Simulation summary

At the r2SCAN on HSE06 geometries level, Va_O–Nb_Hf in monoclinic HfO2 (P21/c) (charge -1, spin 1, on the O site with 4 Hf at a mean 2.20 Å, about C1 symmetry, nucleus: O with 2 Hf at 2.00 to 2.07 Å and 1 Nb at 2.14 Å, 2.14 Å from the atom with the most spin) shows a ¹⁷O CQ of -1.26 MHz and a ∫(ρ↑ − ρ↓) dV over the atom's Voronoi cell of 0.076 electrons.